First-principles data

## tetragonal ordered K0.5Na1.5S (space group No. 115)
PET-OMat-S (machine-learned potential) results
elastic constant C44: 5.93 GPa
isotropic Poisson ratio (VRH): 0.319
polycrystalline longitudinal sound velocity: 4.583 km/s
polycrystalline transverse sound velocity: 2.361 km/s
Debye temperature derived from elastic moduli: 263.9 K

## Cd2BiSbO6 (space group R-3)
SevenNet-0 (machine-learned potential) results
V/N: 15 A^3/atom

## orthorhombic SrO2 (space group No. 63), (001) biaxial strain, ε = +2%
r2SCAN+D3(BJ) results
frequency of the lowest Γ-point optical mode (negative values denote imaginary frequencies): 90.71 1/cm
average ε_∞: 2.635
static refractive index n(0) averaged over directions: 1.623

## rhombohedral ordered K3AuSe1.5S0.5 (space group No. 146)
r2SCAN+D3(BJ)-ATM results
average ε_∞: 3.491
static refractive index n(0) averaged over directions: 1.868
birefringence (n_e − n_o): 0.360